Computed values

According to optPBE-vdW, the (110) surface of TiTa2Te4 (C2/m) (6.9 Å film) has a vacuum work function of 4.6 eV.